Calculations on a surface Mo atom (bonded to 10 Mo, and to Cl and B of the adsorbate; 0.1 Å above the adsorbate-free surface's top heavy atom; one of 3 alike) beside intact adsorbed BCl3 on bare Mo(110) surface (surface coverage 0.89 nm⁻²) with r2SCAN+rVV10 (remark: at best metastable, as a reacted form is lower) yield a shortest bond length Mo-Mo of 2.71 Å, a longest bond length Mo-Mo of 3.21 Å, a bond length Mo-Cl (to the adsorbate) of 2.55 Å and a bond length Mo-B (to the adsorbate) of 2.60 Å.